1. MgCdGe2O4 (P4mm): DFT (r2SCAN) theoretical density 4.789 g cm⁻³, mean distance to the closest neighbouring atom 2.025 angstrom, a-axis lattice constant 3.650 angstrom, lattice parameter c 9.002 angstrom, ⟨d⟩ from the Ge site to its 4 NNs 1.992 angstrom
2. PbSi₂C₃ (P3m1): DFT-PBE theoretical density 6.368 g cm⁻³, mean distance to the closest neighbouring atom 1.939 angstrom, a-axis lattice constant 3.309 angstrom, lattice parameter c 8.234 angstrom, ⟨d⟩ from the Pb site to its 4 NNs 2.199 angstrom
3. B2 CuTi: DFT-PBEsol theoretical density 6.613 g cm⁻³, mean distance to the closest neighbouring atom 2.629 angstrom, a-axis lattice constant 3.036 angstrom, ⟨d⟩ from the Ti site to its 8 NNs 2.629 angstrom; vs observed: CuTi (amorphous): density 6.25 g/cm³
4. Mg2SnTiO6 (P4/mmm): DFT-PBE theoretical density 4.247 g cm⁻³, mean distance to the closest neighbouring atom 2.081 angstrom, a-axis lattice constant 3.939 angstrom, lattice parameter c 7.839 angstrom, ⟨d⟩ from the Mg site to its 12 NNs 2.784 angstrom
5. Mg₃ZnO₄ (Cmmm): DFT-PBE theoretical density 4.304 g cm⁻³, mean distance to the closest neighbouring atom 2.124 angstrom, a-axis lattice constant 6.039 angstrom, unit-cell edge length b 8.545 angstrom, lattice parameter c 3.025 angstrom, minimum nearest-neighbour distance for Zn 2.161 angstrom
6. AgCu₂In (P3m1): DFT-PBE theoretical density 9.054 g cm⁻³, mean distance to the closest neighbouring atom 2.666 angstrom, a-axis lattice constant 4.475 angstrom, lattice parameter c 11.10 angstrom, ⟨d⟩ from the In site to its 14 NNs 2.945 angstrom
7. TaC (P6₃/mmc): DFT-PBEsol theoretical density 12.44 g cm⁻³, mean distance to the closest neighbouring atom 2.124 angstrom, a-axis lattice constant 3.680 angstrom, lattice parameter c 4.392 angstrom, minimum nearest-neighbour distance for Ta 2.124 angstrom; vs observed: TaC (face-centred cubic, Fm-3m): density 14.3 g/cm³
8. Ga₄Al₃P₇ (R3m), 43% unlike-species pairs, R3m ordering: DFT-PBE theoretical density 3.279 g cm⁻³, mean distance to the closest neighbouring atom 2.382 angstrom, a-axis lattice constant 3.893 angstrom, lattice parameter c 66.74 angstrom
9. Mg₂CeLa (Fm3̄m), -0.5% biaxial strain parallel to (001): DFT-PBEsol theoretical density 4.789 g cm⁻³, mean distance to the closest neighbouring atom 3.329 angstrom, d_min(Mg–first shell) 3.329 angstrom, distance from magnesium to the furthest atom in its first coordination sphere 3.329 angstrom, out-of-plane strain normal to (001) 0.646 %
10. Ga₂SeTe₂ (R3̄m): rev-vdW-DF2 theoretical density 6.282 g cm⁻³, mean distance to the closest neighbouring atom 2.756 angstrom, a-axis lattice constant 3.999 angstrom, lattice parameter c 27.11 angstrom, ⟨d⟩ from the Ga site to its 6 NNs 2.792 angstrom
11. Zn2TeSe (R-3m): DFT-PBEsol theoretical density 6.828 g cm⁻³, mean distance to the closest neighbouring atom 2.699 angstrom, a-axis lattice constant 3.829 angstrom, lattice parameter c 19.39 angstrom, ⟨d⟩ from the Zn site to its 6 NNs 2.740 angstrom
12. 4H-CdTe (P6₃mc): DFT-PBEsol theoretical density 5.885 g cm⁻³, mean distance to the closest neighbouring atom 2.800 angstrom, a-axis lattice constant 4.573 angstrom, lattice parameter c 14.96 angstrom, ⟨d⟩ from the Cd site to its 4 NNs 2.802 angstrom; vs observed: CdTe (phase not stated): density 5.87 g/cm³ (4 K)
13. zinc-blende InP (F-43m), -2% biaxial strain in the (001) plane: DFT-PBE theoretical density 4.669 g cm⁻³, mean distance to the closest neighbouring atom 2.564 angstrom, d_min(P–first shell) 2.564 angstrom, distance from phosphorus to the furthest atom in its first coordination sphere 2.564 angstrom, out-of-plane strain normal to (001) 2.070 %; vs observed: unstrained InP (F-43m): density 4.787 g/cm³ (300 K)
14. CdGa2GeO6 (P-3m1): PBE+D3(BJ) theoretical density 5.820 g cm⁻³, mean distance to the closest neighbouring atom 1.928 angstrom, a-axis lattice constant 3.109 angstrom, lattice parameter c 14.33 angstrom, ⟨d⟩ from the Ge site to its 6 NNs 2.009 angstrom
15. PbMgSSe (P4/mmm): DFT-PBEsol theoretical density 6.039 g cm⁻³, mean distance to the closest neighbouring atom 2.847 angstrom, a-axis lattice constant 4.026 angstrom, lattice parameter c 5.810 angstrom, ⟨d⟩ from the Mg site to its 6 NNs 2.866 angstrom
16. Cs₂PbSnBr₆ (P4/mmm): DFT-PBE theoretical density 4.199 g cm⁻³, mean distance to the closest neighbouring atom 3.210 angstrom, a-axis lattice constant 5.962 angstrom, lattice parameter c 11.92 angstrom, ⟨d⟩ from the Br site to its 2 NNs 2.981 angstrom
17. InGaAlP₃ (Cm): DFT-PBE theoretical density 3.737 g cm⁻³, mean distance to the closest neighbouring atom 2.409 angstrom, a-axis lattice constant 13.25 angstrom, unit-cell edge length b 3.990 angstrom, lattice parameter c 5.660 angstrom, conventional unit cell angle β 115.3 °
18. LiCuBr2 (Pmn21): DFT-PBEsol theoretical density 4.151 g cm⁻³, mean distance to the closest neighbouring atom 2.442 angstrom, a-axis lattice constant 4.025 angstrom, unit-cell edge length b 6.960 angstrom, lattice parameter c 6.578 angstrom, ⟨d⟩ from the Br site to its 4 NNs 2.465 angstrom
19. NiAl₅ (R3̄c): DFT-PBEsol theoretical density 3.652 g cm⁻³, mean distance to the closest neighbouring atom 2.701 angstrom, a-axis lattice constant 4.699 angstrom, lattice parameter c 27.62 angstrom, ⟨d⟩ from the Ni site to its 12 NNs 2.745 angstrom
20. Sr₂Mn₂ZnPb₃ (I4mm): DFT-PBEsol theoretical density 7.357 g cm⁻³, mean distance to the closest neighbouring atom 2.902 angstrom, a-axis lattice constant 4.403 angstrom, lattice parameter c 22.64 angstrom, avg. 1NN shell distance (Pb site) 3.255 angstrom
21. Cs₂LiBiCl₆ (Fm3̄m): DFT-PBEsol theoretical density 3.998 g cm⁻³, mean distance to the closest neighbouring atom 2.798 angstrom, a-axis lattice constant 10.49 angstrom, ⟨d⟩ from the Bi site to its 6 NNs 2.691 angstrom
22. MgTe (P6422): DFT-PBEsol theoretical density 4.288 g cm⁻³, mean distance to the closest neighbouring atom 2.812 angstrom, a-axis lattice constant 4.413 angstrom, lattice parameter c 10.46 angstrom, minimum nearest-neighbour distance for Mg 2.812 angstrom; vs observed: MgTe (hexagonal, P63mc): density 3.86 g/cm³
23. Y₃InGa₂N₆ (P3m1): DFT-PBEsol theoretical density 5.479 g cm⁻³, mean distance to the closest neighbouring atom 2.085 angstrom, a-axis lattice constant 3.544 angstrom, lattice parameter c 16.86 angstrom, ⟨d⟩ from the Y site to its 4 NNs 2.210 angstrom
24. CdCuO₂ (P3m1): DFT-PBEsol theoretical density 6.424 g cm⁻³, mean distance to the closest neighbouring atom 2.033 angstrom, a-axis lattice constant 3.544 angstrom, lattice parameter c 14.83 angstrom, ⟨d⟩ from the Cu site to its 4 NNs 2.012 angstrom